Computed values

the fcc Cu(111) / 3 atomic planes of Ta-terminated rock-salt TaN(111) / fcc Cu(111) junction, listed from the bottom up, matched at 13:9:13 surface cells, strained by up to 1.5%, each crystal's close-packed rows turned from the last one's by 14° then 14°, the two leads twinned | PBEsol (remark: the same calculation in r2SCAN missed its lab check; an idealized interface) | work of adhesion per unit area of the upper Cu to the TaN: 4.20 J/m^2
surface reaction CH<sub>3</sub>OH(ads) + Cl(ads) → CH<sub>3</sub>O(ads) + HCl(ads) on Ir(111) | harmonic transition-state theory on RPBE//rev-vdW-DF2 | log10 of the forward rate constant in s⁻¹ at 200 °C, per site at unit coverages: 0.9 | log10 of the forward rate constant in s⁻¹ at 300 °C, per site at unit coverages: 3.1 | log10 of the forward rate constant in s⁻¹ at 400 °C, per site at unit coverages: 4.7 | log10(k<sub>rev</sub>/s⁻¹) at 300 °C, per site at unit coverages: 12.4
zinc-blende InP (F-43m), vacancy of P, in its lowest form at each charge | r2SCAN | charge-state +3 relaxation volume, Fermi level pinned to the valence band edge: 28.7 Å^3 | relaxation volume at charge +3, Fermi level at the bottom of the conduction band: 69.7 Å^3 | rate of change of the formation energy with equibiaxial tensile strain in (001), charge +3, Fermi level at the top of the valence band: -111 meV/% | rate of change of formation energy with axial tensile strain, stress applied along [110] only, charge +3, electron chemical potential at the valence band maximum: -55 meV/%
layered hexagonal (held flat) AlN with Y on 16.7% of the cation sites, clamped to the wurtzite phase's (0001) plane at -2% biaxial strain, one quasi-random Al40Y8N48 cell | HSE06 on r2SCAN+rVV10 geometries (remark: not checked against measurements) | VBM relative to the wurtzite film's VBM (anion-aligned): 0.82 eV | ΔE<sub>c</sub> (conduction-band edge minus that of the wurtzite film, anion-referenced): -0.09 eV
atomic C adsorbed on Mo(111) | rev-vdW-DF2 | sum of net atomic Bader charges over the adsorbate: -1.20 e | work function shift on adsorption at 1 adsorbate per 1.2 nm²: 0.03 eV | top harmonic vibrational frequency of the adsorbed species: 489 1/cm
a-Si<sub>3</sub>N<sub>4</sub> (4.3 NH<sub>2</sub>/nm², 4.3 NH/nm²) vs. a-SiO<sub>2</sub> (4.1 OH/nm²), initial uptake of bis(cyclopentadienyl)dihydridomolybdenum with no inhibitor, p<sub>precursor</sub> = 10 Pa | transition-state theory on HSE06-D3(BJ)//r2SCAN+rVV10 (no better than guessing on published processes) (remark: r2SCAN+rVV10 missed its lab check on sticking probabilities; first steps on ideal surfaces, not a film's selectivity; one patch of a glass that a learned potential made; the slab has a lower form; this approach missed its lab check on selectivity; uptake on SiO2 may be too high) | log10 of the Si<sub>3</sub>N<sub>4</sub>/SiO<sub>2</sub> uptake rate ratio at 350 °C: -10.0
reaction Ta(CH3C(CH2)(CH3)N)(N(CH3)2)3* → Ta(N(CH3)2)3* + CH3C(CH2)(CH3)N* on Al-terminated Al3Ta(110) | rev-vdW-DF2 | d<sub>TS</sub>(Ta-N), breaking bond: 3.13 Å | TS imaginary mode frequency with a frozen slab (absolute value): 85 1/cm | net Bader charge of the adsorbate at the transition state: -2.92 e | zero-point energy correction to the forward activation energy: -0.08 eV
MeOH adsorbed on bare Rh(111), coverage 1.01 per nm², intact | r2SCAN+rVV10 | adsorbate charge state from Bader charge analysis (net charge, electron gain negative): 0.05 e | adsorbate-induced work function change: -0.80 eV
indium(III) arsenide, Be<sub>In</sub> | DD-RSH-CAM + a hydrogenic model with r2SCAN's band mass (remark: spin-orbit coupling matters here, and is left out; this method missed its lab check) | (0/−) acceptor level above the valence band: 0.02 eV | (0/−) acceptor level below the conduction band: 0.51 eV
ferroelectric orthorhombic hafnium dioxide, Si<sub>Hf</sub>, charge -1, spin 1/2, about C1 symmetry, nucleus: O with 3 Hf at 2.07 to 2.19 Å, 2.55 Å from the atom with the most spin | r2SCAN on HSE06 geometries (remark: the electron may be partly the host's own) | ¹⁷O quadrupole coupling constant: 1.38 MHz | integrated spin magnetization in the atom's Voronoi volume: 0.034 electrons
gas-phase formation of ZrCl<sub>3</sub>I and HCl from ZrCl<sub>4</sub> and HI by protonolysis | PW6B95-D3(BJ)//ωB97X-D3(BJ) (remark: the same calculation in ωB97M-V missed its lab check on activation energies) | ΔH‡(298 K) relative to separated reactants on the singlet surface: 29.9 kJ/mol
F-43m InP containing 3.1×10²⁰ cm⁻³ of Mg_In defects (1.56% of In sites), periodically repeated neutral impurity, at the pure host's r2SCAN+rVV10 lattice constants, SOC not included | LAK on r2SCAN geometries (remark: not checked against measurements) | Fermi-surface band velocity as a fraction of the undoped band's, corrected for folding by the dopant superlattice: 0.97 | spectral weight retained by the unfolded band at E<sub>F</sub>: 98 % | Mg band character at E<sub>F</sub>: 0.2 % | replaced-atom character of the undoped band at the Fermi surface: 0.4 %
regular Ga-O bond near the interface of amorphous Al2O3 on β-Ga2O3(-201), 1.8 Å into the β-Ga2O3 from interface 1, total charge 0, reaction: Ga-O + H2 → Ga-H + H-O | HSE06 (remark: one path at one site in one model; the reactants have a lower arrangement; not checked against measurements) | activation barrier in the forward direction: 1.15 eV
the gas-phase dissociation RhS⁺ → Rh + S⁺ | ωB97M-V//ωB97X-D3(BJ) (remark: not checked against measurements; a ground state's spin is unsure; an atom's spin-orbit lowering may be too small) | dissociation energy D_0: 5.67 eV
Si dangling bond back-bonded to two Si and one O near the HfO<sub>2</sub>/Si(001) interface, 0.4 Å into the Si from interface 1, the upper (001) face of Si against HfO2, total charge 0, reaction: Si• + H2O → Si-OH + H | HISS (remark: one path at one site in one model; the released atom ends up bonded, not free; an end point may not be fully relaxed; the path dips below its start; not checked against measurements) | relative energy of the initial state (zero: separated neutral dangling bond and H<sub>2</sub>O gas molecule): -0.21 eV
gas-phase dissociative ionization e⁻ + TiEt → Ti⁺ + C2H5 + 2 e⁻ | B2GP-PLYP-D3(BJ)//ωB97X-D3(BJ) (remark: not checked against measurements) | 0 K thermochemical threshold energy: 8.56 eV